First-principles data

N diffusion along the Σ13 (320)[001] symmetric tilt grain boundary in fcc Cu | DFT-PBEsol (remark: the same calculation in r2SCAN missed its lab check) | relative energy of substitutional N, referenced to the most stable N state there: 0.41 eV | energy of N in the interstitial position above its ground-state configuration there: 0.00 eV
N diffusion in bulk W | DFT-PBEsol (remark: the same calculation in r2SCAN missed its lab check) | relative energy of substitutional N, referenced to the most stable N state there: 0.80 eV | energy of N in the interstitial position above its ground-state configuration there: 0.00 eV